First-principles data

SiCl2 on Co/Si-terminated CoSi(100) in the presence of preadsorbed silicon (16.2 × 10¹⁴ atoms/cm²), 1.17 nm² cell
functional: rev-vdW-DF2
remark: the surface itself rearranges; the layer rearranges into a lower form than its reference; the layer is metastable
net Bader charge of the adsorbate: -0.10 e
ΔΦ_ads: 0.43 eV
highest unscaled harmonic adsorbate frequency ω_max: 522 1/cm